The reaction [C4H9S]* + HfCl4 → Cl* + [C4H9S]HfCl3 at a full inhibitor layer of butanethiol (bound by BuSH + OH* → C4H9S* + H2O; 4.1 per nm²) on a-MoO<sub>3</sub> with 4.1 OH/nm² (Mo native oxide model) (slab cell with a surface area of 1.46 nm²) was studied in HSE06-D3(BJ)//r2SCAN+rVV10 (remark: not checked against measurements; from a constrained structure, not a true saddle; one patch of a glass that a learned potential made; the products lie above the transition state), where its transition-state energy (relative to the separated reactants) equals 1.13 eV.

the gas-phase dissociative electron attachment e⁻ + SnMeCl3 → SnCl3 + CH3⁻ was studied in r2SCAN-D4//ωB97X-D3(BJ) (remark: not checked against measurements), where its thermochemical threshold energy at 0 K equals 2.73 eV.

one La interstitial in FSG (SiOF) with 7% F (q = +3, average of the lowest-energy sites of the cells) was studied in DFT-r2SCAN (remark: the glass is a bond-switching model), where its Bader charge of La equals 2.39 e and its net spin moment equals 0 μB.

the reaction SiHClBrI(g) + e⁻ → SiHBrI⁺(g) + Cl⁻(g) + e⁻ was studied in B2GP-PLYP-D3(BJ)//ωB97X-D3(BJ) (remark: not checked against measurements), where its thermochemical threshold energy at 0 K equals 8.40 eV.